First-principles data

Si(111), with one F on each top Si atom, recoil ejection of SiF from the surface, kick along the outward normal to the group SiF as a whole, which has 3 Si-Si bonds to the surface and whose Si lies 1.61 Å below the highest atom, 1.15 nm² cell at 0 K
functional: RPBE on r2SCAN geometries
remark: the same calculation in r2SCAN missed its lab check on differences between elements' cohesive energies
energy to remove a neutral SiF fragment to infinity without any relaxation: 5.19 eV

α-cristobalite SiO2(101) with 4.9 F per nm², recoil ejection of O from the surface, kick 50° from the outward normal at a random open azimuth to the O atom, which has 2 O-Si bonds to the surface and lies 1.42 Å below the highest atom, 1.63 nm² cell at 0 K
functional: RPBE on r2SCAN geometries
remark: not checked against measurements
neutral O removal energy at frozen geometry: 8.74 eV

Si0.5Ge0.5(100), with OH on each dimer's Si and H on its Ge, on alternate sides of the row, recoil ejection of H from the surface, T = 0 K, cell area A = 1.22 nm², outward recoil ⊥ surface, outermost H bound to 1 surface O
functional: r2SCAN+rVV10 on r2SCAN geometries
remark: not checked against measurements
neutral H removal energy at frozen geometry: 4.46 eV